Calculated properties

crystal & space group & functional & aggregate compressional wave velocity V_P [km s⁻¹] & polycrystalline shear wave velocity [km s⁻¹] & Debye temperature from elastic wave velocities [K] & measured \\
\hline
CaO & - & r2SCAN meta-GGA & 8.235 & 4.959 & 679.0 & longitudinal speed of sound 7.933 km/s (rock salt, 273 K, Hill average of single-crystal constants, ultrasonic pulse), transverse speed of sound 4.932 km/s (rock salt, 298 K, Hill average of single-crystal constants, ultrasonic pulse), Debye temperature 673 K (rock salt, single crystal, 298 K, from elastic constants, Hill average from single-crystal constants) \\
Ta2VMo & Fm-3m & MACE-MPA-0 (machine-learned potential) & 4.768 & 2.024 & 267.6 & - \\